GGA-PBEsol predicts that tetragonal Fe2MnTi3 (space group P4/mmm, no. 123) (4 GPa) has a theoretical energy band gap of 0.00 eV. r²SCAN gives hexagonal Al2GaN3 (space group P63mc, no. 186) (biaxially strained by -0.5% in the (0001) plane) (remark: without LO-TO splitting) a highest phonon wavenumber at q = 0 (without LO–TO splitting) of 872 1/cm. GGA-PBEsol predicts that rhombohedral Pb5S2Se2Te (space group R3m, no. 160) (+2% strain along the [0001] axis, no transverse cell relaxation) has a theoretical minimum direct energy gap of 0.346 eV. N12 predicts that SrRhGe3 (space group I4mm) (at 5 GPa) has a theoretical energy band gap of 0.00 eV. rev-vdW-DF2 gives hexagonal Al3Ga2ZnMg3 (space group P-62m, no. 189) a mean atomic volume of 18.2 Å³ per atom. OFR2 predicts that tetragonal IrW (space group P4/mmm, no. 123) has a formation energy from the elements of -0.29 eV per atom. MACE-MPA-0 (machine-learned potential) predicts that orthorhombic PtAsTe (space group Pmn21, no. 31) (remark: without LO-TO splitting) has a highest phonon wavenumber at q = 0 (without LO–TO splitting) of 203 1/cm. HSE gives monoclinic Ac4N2TeSeI2 (space group Cm, no. 8) (remark: doubtful: it includes the strain energy of another functional's geometry) an E_mix (ref. Ac2NSeI and Ac2NTeI, both C2/m) of 10.01 meV per atom. DFT-LDA gives kesterite CZTSe (space group I-4, no. 82) a formation energy from the elements of -0.37 eV per atom. In experiments on Cu2ZnSnSe4 (I-4), the formation enthalpy is -391.91 kJ/mol (298 K, calorimetry from elements). evGW0@r2SCAN gives Ba2SrCaS4 (space group Cmmm) a theoretical energy band gap of 4.03 eV. MACE-MPA-0+D3(BJ) (machine-learned potential) gives Sn3GeS2Se6 (space group P3m1) (+1.6% biaxial strain in the (0001) plane, other dimensions held) (remark: without LO-TO splitting) a highest phonon wavenumber at q = 0 (without LO–TO splitting) of 300 1/cm. HSE predicts that cubic VSi (space group P213, no. 198) has a density of states within about 0.2 eV of the Fermi energy of 0.303 states/eV per atom. r²SCAN predicts that full-Heusler Ru2TiGe has a mean atomic volume of 13.8 Å³ per atom. HSEsol predicts that cubic AuNa2Cl (space group Fm-3m, no. 225) has a mean atomic volume of 22.4 Å³ per atom. rev-vdW-DF2 gives orthorhombic Nb3Sc4Se (space group Cmmm, no. 65) a mean atomic volume of 20.8 Å³ per atom. GGA-PBEsol gives VPd3 (space group Fmmm) a net spin moment of 0.08 μB per atom.